Q: What does r2SCAN give for Na2Sc2TeS6 (C2/m)?
A: The computed minimum direct band gap with spin-orbit coupling is 2.21 eV.

Task: estimate the r2SCAN result for Au7P10I (P-62m).
Answer: computed minimum direct band gap with spin-orbit coupling 0.75 eV